DFT results

* R8 Si in R-3, (11-20) surface, 7.1 Å film, hydrogen-capped: LAK VBM depth below vacuum 5.12 eV
* hexagonal CrSe₂ in P6₃/mmc, neutral selenium monovacancy, 24-atom supercell at +1% equibiaxial strain parallel to (0001), Se-rich growth conditions: SevenNet-0 (machine-learned potential) (remark: doubtful: it includes the strain energy of another functional's geometry) energy of formation 0.98 eV
* orthorhombic NaNO₂(110) in Imm2, film thickness 11.9 Å: DFT-r2SCAN mean NN distance 1.548 Å, slab thickness d between the centres of the outermost atoms 9.806 Å, shortest nearest-neighbor distance 1.257 Å
* tetragonal SnGe₃ in P4̄m2: PET-OMAD-S (machine-learned potential) polycrystalline shear modulus in the Voigt-Reuss-Hill approximation 28.58 GPa, Hill Young's modulus E_H 73.05 GPa, ΔE_mix vs. Fd3̄m Ge and Fd3̄m Sn 39.25 meV atom⁻¹, ν_H 0.278, speed of sound (longitudinal, polycrystalline) 4.130 km/s, v_t (polycrystal) 2.290 km/s